compound & space group & system & method & remark & substitution energy [eV] \\
\hline
diplatinum silicide (Pt$_2$Si) & P31m, No. 157 & Re$_{Pt}$ defect (4-fold site), 1 in 18 & PET-OMat-S (machine-learned potential) & - & 1.80 \\
GaP & P42/mnm & N substituting for P, 1 in 16 & HSE06 & doubtful: it includes the strain energy of another functional's geometry & 0.99 \\
Bi$_2$Sn$_4$Cu$_5$Au & P3m1, No. 156 & Ag$_{Bi}$ defect (next to 6 Cu), 1 in 6 & optPBE-vdW & - & 0.30 \\
zirconium trisulfide (ZrS$_3$) & P2$_1$/m, No. 11 & I$_{S}$ defect (site 2 of 3), 1 in 24 & MS-PBEl & doubtful: it includes the strain energy of another functional's geometry & 1.12 \\
triclinic copper tungstate & - & Nb$_{W}$ defect, 1 in 4 & PBEsol & not the ground state; doubtful: two programs disagree under PBEsol & -0.47 \\
monoclinic barium bismuthate & C2/m, No. 12 & Ag$_{Bi}$ defect (site 1 of 2), 1 in 6 & r2SCAN & doubtful: it includes the strain energy of another functional's geometry & 2.58 \\
Sr$_2$GeS$_4$ & P2$_1$/m, No. 11 & Pb$_{Sr}$ defect (site 2 of 2), 1 in 8 & WC & doubtful: it includes the strain energy of another functional's geometry & 3.67 \\
MoWTaP$_3$ & R3, No. 146 & Zr$_{Ta}$ defect, 1 in 4 & SevenNet-l3i5 (machine-learned potential) & - & -0.35 \\
In$_2$YKCl$_6$ & R3, No. 146 & Sr$_{Y}$ defect, 1 in 4 & MS1 & doubtful: it includes the strain energy of another functional's geometry & 1.63 \\
MoSTe & P6$_3$mc, No. 186 & N$_{S}$ defect, 1 in 8 & r²SCAN+rVV10 & doubtful: it includes the strain energy of another functional's geometry & 1.82 \\
L12 SnNi$_3$ & - & Cu$_{Ni}$ defect, 1 in 24 & MS-PBEl & doubtful: it includes the strain energy of another functional's geometry & 0.18 \\
tribarium silicate (Ba$_3$SiO$_5$) & I4/mcm, No. 140 & Na$_{Si}$ defect, 1 in 4 & PBEsol & - & 11.23 \\